Simulation summary

## antipolar orthorhombic (Pbca) ZrO2 doped with 6.25 cat.% Er, charge-compensated by oxygen vacancies on 1.56% of the O sites, clamped to the polar phase's (111) plane at +2% biaxial strain, in its own lowest orientation, one quasi-random Zr30Er2O63 cell
HSE06 on r²SCAN+rVV10 geometries results
remark: not checked against measurements; 4f levels left out
theoretical band gap Eg (counting any defect levels): 5.08 eV

## gadolinium-doped HfO2 in the polar Pca2_1 phase, Gd on 12.5% of cation sites with compensating V_O on 3.12% of O sites, clamped to the polar phase's (001) plane at 0% biaxial strain, in its own lowest orientation, one quasi-random Hf28Gd4O62 cell
DFT (r2SCAN) results
remark: not checked against measurements; 4f levels left out
theoretical band gap Eg (counting any defect levels): 4.31 eV

## antipolar Pbca phase of Hf0.5Zr0.5O2 with 6.25% cation-site Y and 3.12% anion-site H substitution, stress-free, one quasi-random Hf15Zr15Y2O62H2 cell
HSE06 on r²SCAN+rVV10 geometries results
remark: not checked against measurements
theoretical band gap Eg (counting any defect levels): 5.55 eV

## wz-ZnO with a cation-site Co concentration of 8.33%, stress-free, one quasi-random Zn44Co4O48 cell
hybrid DFT (HSE06) results
remark: this method missed its lab check
theoretical band gap Eg (counting any defect levels): 1.95 eV

## (Be, Sn)-codoped w-GaN with Be on 4.17% and Sn on 4.17% of cation sites, stress-free, one quasi-random Ga44Be2Sn2N48 cell, uniform polarization reversal through the layered hexagonal structure
HSE06 on r²SCAN+rVV10 geometries results
theoretical band gap Eg (at the transition state): 2.56 eV

## Sn-doped Pbcn Hf0.5Zr0.5O2 (6.25 cat.% Sn), clamped to the polar phase's (001) plane at -2% biaxial strain, in its own lowest orientation, one quasi-random Hf15Zr15Sn2O64 cell
HSE06 on r²SCAN+rVV10 geometries results
remark: not checked against measurements
theoretical band gap Eg (counting any defect levels): 5.97 eV

## monolayer WS2 on a polar monolayer of α-In2Se3, √7×√7 on 2×2 cells, rotated by 19°, the polar layer strained to fit, the polar layer's dipole away from WS2, which lies on its sixfold side
rev-vdW-DF2 results
remark: not checked against measurements
theoretical band gap Eg: 0.27 eV

## 8-formula-unit perovskite CaTiO3 cell containing 1 Mg and 2 Nb in place of Ti atoms, lowest arrangement found, stress-free, space group P1
HSE06 on r²SCAN+rVV10 geometries results
remark: not checked against measurements
theoretical band gap Eg: 3.86 eV